crystal  case  method  remark  QCC C_Q for In-115 [MHz]
amorphous InGaZnO4  In atom (bonded to 5 O; to 6 O without the defect; 2.45 Å from the defect) at an O vacancy (charge +2; the missing O was bonded to 2 In, 1 Ga and 1 Zn; nearest metals In at 2.3 Å, Zn at 2.4 Å, In at 2.5 Å, Ga at 2.8 Å and Zn at 3.3 Å)  LAK on r²SCAN geometries  such values missed their lab check, which had only other elements; a learned potential made the glass  232